r²SCAN with HSE06 band edges gives ZrGa2 on O-terminated diamond(001) (remark: this method failed its lab check) an n-type SBH of 3.05 eV and a p-type SBH of 2.25 eV.
r²SCAN predicts that crystalline Mo/a-HfO2 (remark: a learned potential made the glass; this method failed its lab check) has an effective work function (EWF) of 4.014 eV.
r²SCAN predicts that VSn2 on BeTe(001) has a γ_int of 0.74 J/m^2.
r²SCAN with HSE06 band edges predicts that Mo3Os on F-terminated diamond(110) (remark: this method failed its lab check) has an n-type SBH of 0.38 eV and a p-type SBH of 4.92 eV.
r²SCAN+rVV10 predicts that the TiIr3(110)/MgAl2O4(110) interface has a minimum atom–atom distance between film and substrate of 1.85 angstrom and an interface dipole potential of 0.00 eV.
r²SCAN with HSE06 band edges gives NbIr3 on 4H-SiC(000-1) (remark: this method failed its lab check) an n-type SBH of 0.71 eV and a p-type SBH of 2.42 eV.
r²SCAN with hybrid band edges predicts that an a-Nb0.8Ti0.2O2.06N0.23 gate dielectric on 4H-SiC (remark: a learned potential made the glass; this method failed a lab check: barrier for electrons) has a ΔE_c (insulator relative to the semiconductor) of -0.42 eV.
dielectric-dependent PBE0 gives an a-Ge0.9Sc0.1O1.42N0.35 gate dielectric on 4H-SiC (remark: a learned potential made the glass) a calculated energy gap of the insulator of 5.142 eV.